[RPBE//rev-vdW-DF2] elementary step SiHCl₃* → SiCl₃* + H* on CoSi(100) (Co/Si termination, Cl precoverage 8.5 nm⁻²), 1.17 nm² cell (remark: the layer rearranges into a higher form than its reference, and a lower one may exist; it binds differently on the clean surface; the clean surface's value is doubtful): ΔΔE_TS (covered − clean, each vs. gas phase) = 3.75 eV
[r²SCAN+rVV10] amorphous La2Si2O7, reaction La-O + NH3 → La-NH2 + H-O of one molecule with one La-O bond, at one 2.64 Å bond picked as typical, with the attacked La bonded to 8 O, and the leaving O to 1 Si and 3 La at angles of 94°, 98° and 113° to the bond, in the product (remark: a learned potential made the glass; other bonds change too; the attacked bond doesn't fully break): d(La–O) between the attacked and leaving atoms = 2.74 Å, r(La_attacked–N_molecule) = 2.46 Å, interatomic distance between the reacting molecule's N and the migrating H = 3.72 Å, distance between the leaving-group oxygen and the transferring hydrogen = 1.05 Å
[r²SCAN+rVV10] amorphous Al2SiO5, reaction Si-O + H2 → Si-H + H-O of one molecule with one Si-O bond, at one 1.57 Å bond picked for a low transition state, with the attacked Si bonded to 4 O, and the leaving O to 1 Si and 1 Al at an angle of 147° to the bond (remark: barely checked against measurements; a learned potential made the glass; other bonds change too; probably about 0.2 eV too low, to judge by coupled cluster on molecules; the search is unsure in glasses with a metal; the highest of 2 saddles; the attacked bond doesn't fully break): transition state energy E_TS (referenced to the free gas and pristine glass) = 1.42 eV, E_a (from the molecule's lowest state next to the bond) = 1.34 eV
[r²SCAN+rVV10] amorphous Si2N2O with 1.7 NH2, 3.4 OH and 3.4 NH per nm², etch step (*N)(*O)2SiF + HCl(g) → (*N)(*O)SiClF + *OH (HCl breaking the Si-O back bond), at the Si that starts bonded to F at 1.59, O at 1.62, O at 1.62 and N at 1.70 Å, whose 1.62 Å bond breaks, 1.18 nm² cell (remark: one patch of a glass that a learned potential made; one site of one small amorphous model; the surface is metastable, as it has a lower form): transition-state Hirshfeld charge of the reacting silicon atom = 0.57 e, transition-state Hirshfeld charge of the reacting chlorine atom = -0.23 e, transition-state Hirshfeld charge of the reacting hydrogen atom = 0.12 e
[DFT (r2SCAN)] an N dangling bond (backed by two Si) with added OH near the interface of Si4O5N2 on Si(001), 4.5 Å into the amorphous Si4O5N2 from interface 2 (remark: one site in one model; shallow levels aren't counted; a lower structure may be missing): thermodynamically stable charge state across the entire band gap of Si = 0.00 e
[harmonic transition-state theory on optB88-vdW//rev-vdW-DF2] reaction RhO(Cp)* → RhO* + (Cp)* on Rh(100) (remark: the same calculation in rev-vdW-DF2 missed its lab check on barriers): log10(k_rev/s⁻¹) at 300 °C, per site at unit coverages = 5.0
[DFT-PBEsol] diamond-cubic Ge (space group No. 227), N–Sn defect pair (N_{Ge}–Sn_{Ge}), at the measured lattice, charge 0, C3v symmetry, local vibrational mode: the 2nd highest of 2, 2-fold degenerate: vibrational wavenumber in the harmonic approximation using a cell with 64 sites and a single k point = 371 cm-1
[DD-PBE0 on HSE06 geometries] MgO (space group Fm-3m), Ga on Mg's site next to N on O's site, charge +1, spin 1/2, about C2v symmetry, nucleus: Ga with 1 N at 1.99 Å and 5 O at 2.02 to 2.06 Å, part of the defect, 1.99 Å from the atom with the most spin (remark: the isotropic part lacks core polarization): gallium-69 contact hyperfine constant = -110 MHz, b(⁶⁹Ga) (axial hf term, A∥ = a + 2b) = 1.11 MHz
[r²SCAN+rVV10] non-crystalline Ga₂O₃, one Ne atom, at one cell's lowest site, centred 2.45 Å from the nearest atom of the undisturbed glass, closest contact Ne to O 2.57 Å (remark: not checked against measurements; a learned potential made the glass): solution energy E_sol (gas-phase reference, negative = bound) = 0.06 eV, zero-point energy (ZPE) contribution to the energy of solution = 0.03 eV
[RPBE] Au self-diffusion along the Σ5 (001) twist grain boundary in fcc Au (remark: the same calculation in r2SCAN missed its lab check; may depend on the cell's width): activation energy in the easiest direction minus the bulk value = -0.42 eV
[harmonic transition-state theory on rev-vdW-DF2] the reaction N2H4* → 2 NH2* on Pt(111) (remark: this method missed its lab check on barriers; only an estimate, as no saddle converged): log10 of the rate constant of the forward reaction in s⁻¹ at 200 °C = 7.0, log10 of the rate constant of the forward reaction in s⁻¹ at 300 °C = 7.9, log10 of the rate constant of the forward reaction in s⁻¹ at 400 °C = 8.5, log10(k_rev/s⁻¹) at 300 °C, per site at unit coverages = 2.6, log10 of the reactive sticking probability at 300 °C = 0.0
[PW6B95-D3(BJ)//ωB97X-D3(BJ)] reaction of SiCl(CH₃)₃ with CH₃SH to form SiCl(CH₃)₂(SCH₃) and CH₄ in the gas phase: Δ_rH(298 K) = -64.2 kJ/mol
[B3LYP-D4/C-PCM] the first transition state in the aqueous cleavage of the Si-O bond of Si(C(CH3)3)(OH)2-OSiH3 (a cluster model of a low-k film or a silane's monolayer) by water, 3 further explicit waters, in pure water, associative path; at this point: Si-O forms and 2 H transfers: length of the Si–O bond to the leaving group = 1.766 Å, imaginary-mode frequency ν_i (magnitude) = 711 cm-1, r(Si–O, forming) = 1.840 Å, entering group–reaction centre–leaving group angle = 168 deg
[all-electron r²SCAN ΔSCF on r²SCAN+rVV10 geometries] gaseous gallium tribromide (GaBr3), Ga atom (bonded to 3 Br), isolated molecule (remark: its lab check passed, but lacked some of these elements): ΔBE(Ga 2p3/2) relative to Ga bonded to 3 C in GaMe3(g) = 2.55 eV
[DFT (r2SCAN)] InSb (F-43m) with Si replacing 1.56% of the In atoms (2.3×10²⁰ cm⁻³), periodic array of neutral dopants, at the undoped r2SCAN+rVV10 lattice, no spin-orbit coupling (remark: not checked against measurements): height of the Fermi level above the conduction band bottom for rigid-band doping of the pure crystal to the same free-electron density = 0.842 eV, electronic density of states at E_F from the undoped band structure, rigidly filled with the same number of conduction electrons = 1.9e+21 per eV per cm³
[hybrid DFT (HSE06)] O_i near the SiO₂/4H-SiC(11̄00) interface, 1.8 Å into the 4H-SiC from interface 2, bonded to 1 C + 1 Si at charge +2, bonded to 3 Si at charge -2 (remark: one site in one model; one charge is only metastable; includes a wider rearrangement of the stack; the defect moves or rebonds away from this site; this method missed its lab check): thermodynamic transition level ε(+2/0) relative to the 4H-SiC valence band maximum = -0.49 eV, (+2/0) level below E_C of 4H-SiC = 3.63 eV, +2/0 CTL referenced to the VBM of amorphous SiO₂ = 2.00 eV, trap level (+2/0) below E_C of a-SiO₂ = 5.47 eV, thermodynamic transition level ε(+1/0) relative to the 4H-SiC valence band maximum = -0.51 eV, (+1/0) level below E_C of 4H-SiC = 3.64 eV